First-principles data

Compound & Space group & Case & Theory & Remark & Maximum zone-center phonon frequency (no LO-TO splitting) [cm-1] \\
\hline
BiFeB$_2$O$_6$ & R$\bar{3}$ & constrained to the YFeB$_2$O$_6$ lattice & r²SCAN & without LO-TO splitting & 1275 \\
GaAlB$_2$N$_4$ & Pm & - & PBEsol & without LO-TO splitting & 1011 \\
Mo$_2$Si & I4/mcm & strained +5.4% in shear between [100] and [001] & HSE06 & without LO-TO splitting & 482 \\
CsNaHgF6 & P3m1 & - & PBEsol & without LO-TO splitting & 455 \\